Computed values

[rev-vdW-DF2] an adlayer of CHC on Ru(10-15), 1.35 nm² cell: integral formation energy per adsorbate at 0.7 nm⁻², CH₄(g)/H₂(g) references = 1.29 eV, integral formation energy per adsorbate at 3.0 nm⁻², CH₄(g)/H₂(g) references = 1.48 eV, integral formation energy per adsorbate at 4.4 nm⁻², CH₄(g)/H₂(g) references = 1.60 eV, integral formation energy per adsorbate at 5.9 nm⁻², CH₄(g)/H₂(g) references = 1.71 eV, integral formation energy per adsorbate at 7.4 nm⁻², CH₄(g)/H₂(g) references = 1.86 eV, integral formation energy per adsorbate at 8.1 nm⁻², CH₄(g)/H₂(g) references = 2.02 eV
[RPBE//rev-vdW-DF2] SiH₃-covered Si-terminated C54-TiSi₂(111), 1.36 nm² cell (remark: not checked against measurements; the surface itself rearranges; lies above a mixture of thinner and denser layers in rev-vdW-DF2): integral formation energy per adsorbate at 7.3 nm⁻², SiH₄(g)/H₂(g) references = 0.28 eV
[r²SCAN+rVV10//rev-vdW-DF2] SiCl overlayer on Rh(111), 1.01 nm² cell (remark: at best metastable in rev-vdW-DF2; may be far too high, as forms that rebuild the surface were set aside; the slab's lower magnetic state isn't used): mean energy of formation per adspecies at a surface density of 10.9 nm⁻², relative to SiH₄(g), HCl(g) and H₂(g) = -2.32 eV
[r²SCAN+rVV10//rev-vdW-DF2] CH₃C overlayer on Mo(321), 1.11 nm² cell (remark: at best metastable in rev-vdW-DF2): integral formation energy per adsorbate at 12.6 nm⁻², CH₄(g)/H₂(g) references = 2.05 eV
[r²SCAN+rVV10//rev-vdW-DF2] SiCl adlayer on the Si-terminated (101̄1) surface of hexagonal MoSi₂, 1.07 nm² cell (remark: not checked against measurements): mean energy of formation per adspecies at a surface density of 8.4 nm⁻², relative to SiH₄(g), HCl(g) and H₂(g) = -1.33 eV, mean energy of formation per adspecies at a surface density of 9.4 nm⁻², relative to SiH₄(g), HCl(g) and H₂(g) = -1.16 eV, mean energy of formation per adspecies at a surface density of 10.3 nm⁻², relative to SiH₄(g), HCl(g) and H₂(g) = -1.01 eV
[optB88-vdW//rev-vdW-DF2] an adlayer of atomic N on N-terminated ε-TaN(10-11), 1.12 nm² cell (remark: not checked against measurements; the surface itself rearranges; a forced packing, past saturation): E_f per adsorbate at 11.6 nm⁻² (average, referenced to N₂(g)) = 0.45 eV
[r²SCAN+rVV10//rev-vdW-DF2] OH* on Ru/Si-terminated RuSi(110) (CsCl-type), 0.97 nm² cell (remark: not checked against measurements; the surface itself rearranges): integral formation energy per adsorbate at 14.4 nm⁻², H₂O(g)/H₂(g) references = -0.42 eV
[rev-vdW-DF2] an adlayer of atomic C on Al-terminated γ-TiAl(110), 1.37 nm² cell (remark: not checked against measurements): integral formation energy per adsorbate at 0.7 nm⁻², CH₄(g)/H₂(g) references = 1.24 eV
[RPBE//rev-vdW-DF2] adlayer of dmap on Ni/Si-terminated NiSi(111), 1.54 nm² cell, dmap: 1-dimethylamino-2-propoxide (remark: not checked against measurements; lies above a mixture of thinner and denser layers in rev-vdW-DF2): integral formation energy per adsorbate at 3.2 nm⁻² coverage, vs. CH₄(g), H₂O(g), NH₃(g) and H₂(g) = 5.66 eV
[optB88-vdW//rev-vdW-DF2] CH overlayer on Ir(111), 1.03 nm² cell: integral formation energy per adsorbate at 1.0 nm⁻², CH₄(g)/H₂(g) references = 0.49 eV, integral formation energy per adsorbate at 3.9 nm⁻², CH₄(g)/H₂(g) references = 0.58 eV, integral formation energy per adsorbate at 5.8 nm⁻², CH₄(g)/H₂(g) references = 0.66 eV, integral formation energy per adsorbate at 7.8 nm⁻², CH₄(g)/H₂(g) references = 0.74 eV, integral formation energy per adsorbate at 9.7 nm⁻², CH₄(g)/H₂(g) references = 0.83 eV, integral formation energy per adsorbate at 11.6 nm⁻², CH₄(g)/H₂(g) references = 0.94 eV
[r²SCAN+rVV10//rev-vdW-DF2] cyclopentadienyl adlayer on Al-terminated Al₃Ti(110), 1.87 nm² cell (remark: not checked against measurements; lies above a mixture of thinner and denser layers in rev-vdW-DF2): integral formation energy per adsorbate at 4.8 nm⁻², CH₄(g)/H₂(g) references = 6.54 eV
[rev-vdW-DF2] cyclopentadienyl adlayer on Si-terminated CoSi₂(111), 1.49 nm² cell (remark: not checked against measurements): integral formation energy per adsorbate at 5.4 nm⁻², CH₄(g)/H₂(g) references = 6.08 eV
[optB88-vdW//rev-vdW-DF2] Cl adlayer on the Ni(111) surface, 0.85 nm² cell (remark: not checked against measurements; lies above a mixture of thinner and denser layers in rev-vdW-DF2): E_f per adsorbate at 11.8 nm⁻² (average, referenced to Cl₂(g)) = -1.29 eV
[optB88-vdW//rev-vdW-DF2] TiN(100) slab with N/Ti termination and an OH adsorbate layer, 1.07 nm² cell (remark: not checked against measurements): integral formation energy per adsorbate at 0.9 nm⁻², H₂O(g)/H₂(g) references = -1.06 eV, integral formation energy per adsorbate at 3.7 nm⁻², H₂O(g)/H₂(g) references = -1.20 eV, integral formation energy per adsorbate at 5.6 nm⁻², H₂O(g)/H₂(g) references = -1.18 eV, integral formation energy per adsorbate at 7.5 nm⁻², H₂O(g)/H₂(g) references = -1.17 eV, integral formation energy per adsorbate at 9.3 nm⁻², H₂O(g)/H₂(g) references = -1.15 eV, integral formation energy per adsorbate at 11.2 nm⁻², H₂O(g)/H₂(g) references = -1.13 eV